Task: estimate the DFT-r2SCAN result for the (110) surface of ZrRhZnIn (F-43m) (9.1 Å film).
Answer: computed bandgap energy 0.0 eV